## barium-doped HfO2 in the polar Pca2_1 phase, Ba on 3.12% of cation sites with compensating V_O on 1.56% of O sites, (001) growth plane, -1% biaxial strain, disorder represented by a single quasi-random Hf31BaO63 supercell
r²SCAN+rVV10 results
remark: not checked against measurements
lattice parameter a: 5.200 angstrom
unit-cell parameter b: 4.969 angstrom
unit-cell dimension along the c axis: 5.103 angstrom